compound; case; functional; remark; free-surface segregation energy from a substitutional site in bulk Mo (negative if bound) (solute left where the cleavage finds it) [eV]
Hf at the Σ7 (321)[-111] symmetric tilt grain boundary in bcc Mo; one solute atom per 0.93 nm²; r2SCAN; not checked against measurements; -0.58